Simulation summary

Task: estimate the rev-vdW-DF2 result for an ordered monolayer of the amine C4H11N (R-NH2 → RNH2*, R = butyl) on clean Al(111) single-crystal surface (4.84 molecules/nm², 1 per cell) (remark: this kind of calculation missed its lab check; such tilts were far too large).
Answer: tilt angle of the tails relative to the surface normal 34 °

Task: estimate the DLPNO-CCSD(T)/CBS//B3LYP-D4 plus ωB97M-V/SMD solvation result for Si cluster model SiH(SiH3)F-H undergoing Si-H oxidation by aqueous HO2⁻ (reactants plus 3 explicit H2O, etchant conc. 1 M, multistep oxidative route) (remark: this method missed its lab check).
Answer: Δ‡G at 25 °C (greatest increase from the reactants or any preceding local minimum) 49.3 kJ mol⁻¹ and log10 of the Eyring rate constant per bond (s⁻¹) at 25 °C and 1 M etchant 4.2

Task: estimate the RPBE//r²SCAN+rVV10 result for the etch step (*Ge)2(*GeH)Ge• + CF3I(g) → (*Ge)2(*GeH)GeI + CF3(g) (the dangling bond taking I from CF3I) on H-Ge(100) surface (2×1, 1 H on each dimer atom) (1.28 nm² surface cell) (remark: not checked against measurements).
Answer: initial-state adsorption energy E_ad (negative for binding) -0.05 eV, ΔE_rxn with reactants and products at infinite separation -0.14 eV, reaction energy ΔE_r (free reactants to adsorbed products, desorption excluded) -0.12 eV and E_des of the gaseous product -0.02 eV

Q: What does DFT-r2SCAN give for Mn on In's site in bixbyite In2O3 (Ia-3) (on the In site with 6 O neighbours at a mean 2.18 Å, net spin 3 μB at charge +1 and 4 μB at charge 0, in a metastable form at charge 0) (remark: one charge would lose its carrier to a band; such energies were too low in their lab check)?
A: The vertical excitation energy from the defect level to the CBM, initial charge state 0 is 0.98 eV.

Q: What does r²SCAN+rVV10//rev-vdW-DF2 give for the reaction AlH3(N(CH3)3)* → AlH3* + N(CH3)3* on Mo(110) precovered with 2.3 acac per nm² (1.75 nm² cell, acac: acetylacetonate) (remark: the same calculation in rev-vdW-DF2 missed its lab check on clean surfaces' barriers; the layer has a lower arrangement that the search missed; the clean surface was searched harder than the layer; only an estimate, as no saddle converged; the clean surface's cell may differ in width)?
A: The transition-state destabilisation relative to the clean surface, both energies referenced to the gas (positive = less stable) is 0.51 eV.

Q: What does RPBE//r²SCAN+rVV10 give for the reaction O-H* + TaCl5 → O-TaCl4* + HCl (first ligand exchange) on hydroxylated (0001) surface of hexagonal La2O3 with 10.0 OH groups per nm² (1.20 nm² surface cell) (remark: r2SCAN+rVV10 missed its lab check on barriers; a higher saddle may lie on the way; the saddle covers only a later part of the step; the saddle covers only part of the step; the saddle may be that of another motion)?
A: The ΔE‡_rev (adsorbed products) is 0.13 eV.

Q: What does transition-state theory with Eckart tunneling on ωB97M-V//ωB97X-D3(BJ) give for the vapor-phase ligand metathesis of NbI5 with BCl3 giving NbClI4 and BCl2I (remark: not checked against measurements)?
A: The log₁₀ of the second-order rate constant (cm³ molecule⁻¹ s⁻¹) in the infinite-pressure limit at 100 °C is -18.3, the log₁₀ of the second-order rate constant (cm³ molecule⁻¹ s⁻¹) in the infinite-pressure limit at 200 °C is -17.6, the log₁₀ of the second-order rate constant (cm³ molecule⁻¹ s⁻¹) in the infinite-pressure limit at 300 °C is -17.1 and the log₁₀ of the second-order rate constant (cm³ molecule⁻¹ s⁻¹) in the infinite-pressure limit at 400 °C is -16.8.

Task: estimate the HSE06-D3(BJ)//r²SCAN+rVV10 result for the reaction Ti* + 4 F* + 4 H2(g) → Ti vacancy + TiH4(g) + 4 HF(g) at a top Ti atom (originally bonded to 4 O and 2 F) on (101) facet of anatase TiO2, fluorinated with 10.3 F per nm² (1.16 nm² surface cell) (remark: r2SCAN+rVV10 missed its lab check on which materials etch).
Answer: net reaction energy per atom removed 12.07 eV